formula; space group; system; theory; remark; result
Ag2ZnSiSSe3; Cm, monoclinic; +2.4% biaxial strain in the (001) plane; GGA-PBEsol; doubtful; hole mass (harmonic mean over directions) 0.352 m_e
3R-LaCuO2; -; -0.8% biaxial strain in the (10-10) plane; r²SCAN; doubtful; hole mass (harmonic mean over directions) 1.986 m_e
SiCl3; R-3, rhombohedral; -; r2SCAN+D3(BJ); -; hole mass (harmonic mean over directions) 2.321 m_e
orthorhombic AgCNS; Pnnm, orthorhombic; +2% biaxial strain in the (001) plane; r²SCAN; -; "hole mass (harmonic mean over directions) 0.927 m_e; energy relative to the unstrained cell 1.368 meV/atom; mean in-plane stress, positive in tension 0.641 GPa"